DFT results

We ran rVV10 on P$_2$OS$_2$ (Cmc2$_1$) and found that its CBM effective mass is 0.41 m0.